First-principles data

At the RPBE on rescaled rev-vdW-DF2 geometries level, substitutional C at the Ti site 4.2 Å below the Al-terminated γ-TiAl(110) surface ((hkl) based on the 4-atom cell, C displaced from the site after relaxation) (remark: the same calculation in rev-vdW-DF2 missed its lab check on pure metals) shows a ΔE_sub for C replacing Ti, with μ(C) = E(CH4, gas) − 2 E(H2, gas) and μ(Ti) = E(solid Ti) per atom of 2.90 eV.
According to BEEF-vdW on rescaled rev-vdW-DF2 geometries, the N_Si defect 2.5 Å beneath the Ni/Si-terminated (111) surface of NiSi (shortest axis b, longest axis c) (remark: the same calculation in rev-vdW-DF2 missed its lab check on pure metals; metastable, as the impurity lies lower away from the site) has a reaction energy of N-for-Si substitution by NH3 gas, with 3/2 H2(g) and solid Si as by-products of 3.71 eV and a solute segregation energy (zero at the corresponding site 4.9 Å deep, negative where this site is more stable) of -0.07 eV.
According to BEEF-vdW on rescaled rev-vdW-DF2 geometries, arsenic replacing one molybdenum atom 1.7 Å beneath the silicon-terminated (10-11) face of hexagonal MoSi2 (As does not stay on-site when relaxed) (remark: the same calculation in rev-vdW-DF2 missed its lab check on pure metals; metastable, as the impurity lies lower away from the site) has a reaction energy of As-for-Mo substitution by AsH3 gas, with 3/2 H2(g) and solid Mo as by-products of 1.31 eV and a solute segregation energy (zero at the corresponding site 4.6 Å deep, negative where this site is more stable) of -2.89 eV.
According to r2SCAN+rVV10 on rescaled rev-vdW-DF2 geometries, Rh_Al in NiAl(110) (top surface layer, Al/Ni-terminated) (remark: the same calculation in rev-vdW-DF2 missed its lab check on pure metals) has a substitution energy E_sub (Rh on the Al site, elemental solid reference states) of 1.61 eV and a solute segregation energy (zero at the corresponding site 4.2 Å deep, negative where this site is more stable) of 0.29 eV.